compound; space group; system; functional; remark; ΔE_sub [eV]
B1 lead selenide; -; palladium substitutional on lead, sublattice concentration 1/16; MACE-MPA-0 (machine-learned potential); -; 1.7
Ta2NbMo5; I4/mmm; titanium substitutional on niobium, sublattice concentration 1/4; HSE; -; 0.3
delafossite copper indium oxide; R-3m; erbium substitutional on indium, sublattice concentration 1/7; SevenNet-l3i5 (machine-learned potential); -; -5.0
Mn2CoAl; F-43m; Ga substituting for Co, 1 in 8; r²SCAN; doubtful: the run may have ended in a false, metastable or unconverged electronic or spin state; 0.5
RuCuAl2; Fm-3m; cadmium substitutional on aluminum, sublattice concentration 1/16; r²SCAN; -; 1.7
ordered Ga0.5Al0.5Cl2; P2_1/c; oxygen substitutional on chlorine (site 2 of 4), sublattice concentration 1/16; HSE; doubtful: it includes the strain energy of another functional's geometry; -0.1
LaPd2Al3; P6/mmm; indium substitutional on palladium, sublattice concentration 1/12; GGA-PBEsol; -; 1.6
GeTe; -; As substituting for Te (2-fold site) in a sheet, 1 in 16; DFT-LDA; doubtful: it includes the strain energy of another functional's geometry; 0.7
Zr4NiSn; P4/mcc; antimony substitutional on tin, sublattice concentration 1/4; HSE; -; -0.7
D022 TaPd3; I4/mmm; Mo substituting for Pd (site 1 of 2), 1 in 27; BLYP; doubtful: it includes the strain energy of another functional's geometry; 1.3
La8RuIrPt2; P2/m; Au substituting for Pt, 1 in 8; HSE; -; 1.3
cubic BaFeO3; Pm-3m; Cr substituting for Fe, 1 in 7; HSE; doubtful: it includes the strain energy of another functional's geometry; -3.1
hexagonal Mn3Sn; -; gold substitutional on tin, sublattice concentration 1/6; DFT-LDA; doubtful: it includes the strain energy of another functional's geometry; 1.1
CsRbCd2Sb2; P-3m1; bismuth substitutional on antimony, sublattice concentration 1/8; r2SCAN+D3(BJ); doubtful: it includes the strain energy of another functional's geometry; 0.3
BaAl2S2Se2; Cccm; phosphorus substitutional on sulfur, sublattice concentration 1/8; mBEEF; doubtful: it includes the strain energy of another functional's geometry; 3.0
α-beryllium oxide; -; germanium substitutional on beryllium, sublattice concentration 1/36; r²SCAN; -; 8.5
SrAuCuGe2; I-4m2; tin substitutional on germanium, sublattice concentration 1/10; r²SCAN; -; 0.0
Hf2TiMoN2; Amm2; phosphorus substitutional on nitrogen (next to 4 Hf, 1 Mo and 1 Ti), sublattice concentration 1/8; MS-PBEl; doubtful: it includes the strain energy of another functional's geometry; 2.8
LuPdAs; P31m; gold substitutional on palladium, sublattice concentration 1/9; HSE; doubtful: it includes the strain energy of another functional's geometry; 1.6
Pd3NiGe4; Pm; As substituting for Ge (next to 2 Ge, 2 Ni and 4 Pd), 1 in 16; rev-vdW-DF2; doubtful: it includes the strain energy of another functional's geometry; 0.3
Sc3AlO; Pm-3m; zinc substitutional on aluminum, sublattice concentration 1/8; HSE; -; 0.1
monoclinic zirconium dioxide; -; rhodium substitutional on zirconium, sublattice concentration 1/8; r²SCAN; -; 9.9
ZrTa2SiC4; P3m1; hafnium substitutional on zirconium, sublattice concentration 1/4; AM05; doubtful: it includes the strain energy of another functional's geometry; -0.1
α-PbO2-type tin dioxide; -; palladium substitutional on tin, sublattice concentration 1/8; GGA-PBEsol; -; 4.3